Within r²SCAN, Lu on Hf's site next to Sr on Hf's site in monoclinic HfO2 (P21/c) (remark: the host may rearrange around Lu_Hf–Sr_Hf(-1)) is found to have a metastable transition level above valence band (-1/-2) of 0.93 eV.

Within HSE06, a Zn–Zr defect pair (Zn_{Al}–Zr_{Al}) in sapphire (aluminium oxide) is found to have a metastable transition level above valence band (-1/-2) of 8.00 eV and a metastable transition level below conduction band (-1/-2) of 0.11 eV.